Simulation summary

At the phonons at Γ and the response to a field (r2SCAN) level, BaCuScTe3 [Cmcm] (temperature: 600, bands: hse06, carriers: holes, doping: 19) shows a zero-frequency dielectric constant ε(0) given to AMSET of 20.2 and an effective PO phonon energy ħω_PO of 20 meV. At the phonons at Γ and the response to a field (r2SCAN) level, CsPbSb [P3m1] (temperature: 600, bands: hse06, carriers: holes, doping: 19) shows a zero-frequency dielectric constant ε(0) given to AMSET of 14.5 and an effective PO phonon energy ħω_PO of 11 meV. According to phonons at Γ and the response to a field (r2SCAN+rVV10), CdTe3 [Cc] (temperature: 600, bands: hse06, carriers: holes, doping: 19) has a zero-frequency dielectric constant ε(0) given to AMSET of 40.9 and an effective PO phonon energy ħω_PO of 12 meV. According to phonons at Γ and the response to a field (r2SCAN), Ag2CuTaTe4 [P-42m] (temperature: 600, bands: hse06, carriers: holes, doping: 19) has a zero-frequency dielectric constant ε(0) given to AMSET of 7.5 and an effective PO phonon energy ħω_PO of 13 meV. According to phonons at Γ and the response to a field (r2SCAN), PtI2 [R-3] has a zero-frequency dielectric constant ε(0) given to AMSET of 7.3 and an effective PO phonon energy ħω_PO of 12 meV. According to phonons at Γ and the response to a field (r2SCAN), Cu2ZnSiSe3S [Cm] has a zero-frequency dielectric constant ε(0) given to AMSET of 10.3 and an effective PO phonon energy ħω_PO of 30 meV. According to phonons at Γ and the response to a field (r2SCAN+rVV10), Sr5Al2Sb6 [Pbam] (temperature: 300, bands: hse06, carriers: electrons, doping: 19) has a zero-frequency dielectric constant ε(0) given to AMSET of 16.3 and an effective PO phonon energy ħω_PO of 19 meV. At the phonons at Γ and the response to a field (r2SCAN+rVV10) level, GaGe2AsTe6 [R3] (temperature: 600, bands: hse06, carriers: holes, doping: 19) shows a zero-frequency dielectric constant ε(0) given to AMSET of 34.1 and an effective PO phonon energy ħω_PO of 16 meV. According to phonons at Γ and the response to a field (r2SCAN+rVV10), Mg3AsP [P3m1] (temperature: 900, bands: hse06, carriers: electrons, doping: 19) has a zero-frequency dielectric constant ε(0) given to AMSET of 20.4 and an effective PO phonon energy ħω_PO of 36 meV. At the phonons at Γ and the response to a field (r2SCAN+rVV10) level, SrPb4Se5 [I4/m] (temperature: 600, bands: hse06, carriers: holes, doping: 19) shows a zero-frequency dielectric constant ε(0) given to AMSET of 92.2 and an effective PO phonon energy ħω_PO of 18 meV. According to phonons at Γ and the response to a field (r2SCAN+rVV10), MgCd2Sb6 [I4_122] (temperature: 600, bands: hse06, carriers: holes, doping: 19) has a zero-frequency dielectric constant ε(0) given to AMSET of 23.5 and an effective PO phonon energy ħω_PO of 10 meV. At the phonons at Γ and the response to a field (r2SCAN+rVV10) level, Te5S [C2] (temperature: 300, bands: hse06, carriers: electrons, doping: 19) shows a zero-frequency dielectric constant ε(0) given to AMSET of 30.1 and an effective PO phonon energy ħω_PO of 14 meV. At the phonons at Γ and the response to a field (r2SCAN+rVV10) level, Ga2SbP [I-42d] (temperature: 600, carriers: electrons, doping: 19) shows a zero-frequency dielectric constant ε(0) given to AMSET of 13.8 and an effective PO phonon energy ħω_PO of 39 meV. At the phonons at Γ and the response to a field (r2SCAN+rVV10) level, NaCaHgBi [F-43m] (temperature: 300, carriers: holes, doping: 19) shows a zero-frequency dielectric constant ε(0) given to AMSET of 41.3 and an effective PO phonon energy ħω_PO of 12 meV. At the phonons at Γ and the response to a field (r2SCAN+U) level, Bi2NiO4 [P4/ncc] (temperature: 600, bands: hse06, carriers: holes, doping: 19) shows a zero-frequency dielectric constant ε(0) given to AMSET of 19.5 and an effective PO phonon energy ħω_PO of 42 meV. At the phonons at Γ and the response to a field (r2SCAN+rVV10) level, As2Te2Se [R-3m] (temperature: 600, bands: hse06, carriers: electrons, doping: 19) shows a zero-frequency dielectric constant ε(0) given to AMSET of 218.8 and an effective PO phonon energy ħω_PO of 22 meV. According to phonons at Γ and the response to a field (r2SCAN), GaGeO2N [C2/m] (temperature: 300, bands: hse06, carriers: electrons, doping: 19) has a zero-frequency dielectric constant ε(0) given to AMSET of 11.1 and an effective PO phonon energy ħω_PO of 78 meV. At the phonons at Γ and the response to a field (r2SCAN) level, Bi6WO12 [R-3] (temperature: 900, bands: hse06, carriers: electrons, doping: 19) shows a zero-frequency dielectric constant ε(0) given to AMSET of 51.0 and an effective PO phonon energy ħω_PO of 55 meV. At the phonons at Γ and the response to a field (r2SCAN+rVV10) level, YCo4Sn3Sb9 [R3] (temperature: 300, bands: hse06, carriers: electrons, doping: 19) shows a zero-frequency dielectric constant ε(0) given to AMSET of 94.9 and an effective PO phonon energy ħω_PO of 11 meV. At the phonons at Γ and the response to a field (r2SCAN+rVV10) level, PbGe2Te3 [P3m1] (temperature: 900, bands: hse06, carriers: electrons, doping: 19) shows a zero-frequency dielectric constant ε(0) given to AMSET of 174.5 and an effective PO phonon energy ħω_PO of 17 meV. At the phonons at Γ and the response to a field (r2SCAN) level, GaRh3O6 [R3] (temperature: 900, bands: hse06, carriers: electrons, doping: 19) shows a zero-frequency dielectric constant ε(0) given to AMSET of 13.8 and an effective PO phonon energy ħω_PO of 57 meV. According to phonons at Γ and the response to a field (r2SCAN+rVV10), LiGe2SbTe4 [R3m] (temperature: 600, bands: hse06, carriers: holes, doping: 19) has a zero-frequency dielectric constant ε(0) given to AMSET of 214.3 and an effective PO phonon energy ħω_PO of 22 meV. At the phonons at Γ and the response to a field (r2SCAN+rVV10) level, 2H-tungsten ditelluride (temperature: 900, bands: hse06, carriers: electrons, doping: 19) shows a zero-frequency dielectric constant ε(0) given to AMSET of 15.1 and an effective PO phonon energy ħω_PO of 27 meV. According to phonons at Γ and the response to a field (r2SCAN+rVV10), CsNaSn2Sb2 [P3m1] (temperature: 600, bands: hse06, carriers: electrons, doping: 19) has a zero-frequency dielectric constant ε(0) given to AMSET of 14.2 and an effective PO phonon energy ħω_PO of 14 meV.